DFT results

Cu3N (Pm-3m) (-3.6% uniaxial strain along [001], other dimensions held) was studied in AM05, where its frequency of the lowest Γ-point optical mode (negative values denote imaginary frequencies) equals 83.06 cm-1.

Within HSE06@PBE, In₃GaAl₂N₆ (P3m1, No. 156) (biaxial ε∥ = +1.5%, (101̄0) plane) is found to have a calculated minimum direct energy gap of 1.062 eV.

MgW (Cmmm, No. 65) (biaxial ε∥ = -2%, (010) plane) was studied in PBEsol, where its density of electronic states g(E) within roughly 0.2 eV on either side of the Fermi level equals 0.539 states/eV per atom and its mean in-plane stress (negative in compression) equals -5.729 GPa.

AsF5 (P63/mmc) was studied in r2SCAN+D3(BJ), where its calculated energy band gap equals 5.71 eV.